Simulation summary

Calculations on Ca4La6IrPd39Al10 (space group No. 47) with r²SCAN (remark: the magnetic order is undecided) yield a highest magnetic moment on any atom of 0.29 Bohr magnetons, a saturation magnetic polarisation J_s of 0.01 T, a modulus of the electron spin polarization P(E_F) of 12 % and a min(E_non-FM) − E_FM of -1 meV per magnetic atom.

Calculations on the MgIr2Al (001) surface (space group No. 123) with r²SCAN yield a surface energy σ of 2.26 J m-2.

With r²SCAN, we obtain for the RhSF (101) surface (space group No. 131) (remark: perhaps lowered by a distortion) a surface energy σ of 0.86 J m-2.

With r²SCAN+rVV10, we obtain for Co2GeSe (space group No. 26) (remark: the magnetic order is undecided) a net spin moment of 0.02 μB per atom.

With r²SCAN, we obtain for W3TeS5 (space group No. 12) a net spin moment of 0.00 μB per atom.

Calculations on gamma-MoC (space group P-6m2) with r²SCAN yield a net spin moment of 0.00 μB per atom.

With r²SCANh, we obtain for RaBa16Bi7In7UO48 (space group No. 1) a theoretical density of 7.64 g/cm³ and an energy relative to competing phases of 25 meV atom⁻¹.

With r²SCAN+rVV10, we obtain for Ca4SiTe2 (space group No. 122) a mean atomic volume of 28.8 Å3/atom.

Calculations on dysprosium(III) iodate (Dy(IO3)3) (space group No. 14) with G0W0 with the Bethe-Salpeter equation (from r²SCAN) (remark: 4f levels left out) yield a calculated G0W0+BSE optical gap of 4.65 eV, a lowest direct exciton energy (G0W0+BSE) of 4.71 eV and a calculated exciton binding energy E_b accounted for in the optical band gap of 1.07 eV.

With r²SCAN, with faces that a learned potential relaxed and DFT didn't, we obtain for NbBO4 (space group No. 141) an E_form of a 5 nm particle from MLFF-relaxed slabs not re-relaxed in DFT of -2.709 eV per atom.

Calculations on the ordered Hf0.5Zr0.5Fe2Si (201) surface (space group No. 123) (without spin polarization) with PBEsol (remark: may be polar) yield a surface energy σ of 2.89 J m-2.

With r²SCAN, we obtain for Hf5Ir2Cu3AlSn4 (space group No. 44) an enthalpy of formation of -0.57 eV per atom.

With r²SCAN, we obtain for Ti5Ta2Ir2C6 (space group No. 166) a net spin moment of 0.00 μB per atom.

With r²SCAN+U+rVV10, we obtain for Cr3Ge2O7Cl3 (space group No. 160) a net spin moment of 0.00 μB per atom.

With RPBE, we obtain for the (01-11) surface of CaAgZnAs2 (space group P3m1) (slab: large) a ΔE_H (RPBE) of -0.22 eV, a ΔE_Cl (RPBE) of -0.74 eV and a hydrogen adsorption energy minus chlorine adsorption energy calculated with the RPBE functional of 0.52 eV.

Calculations on the Mn2Os3Si (101) surface (space group No. 139) with r²SCAN yield a vacuum work function of 4.50 eV.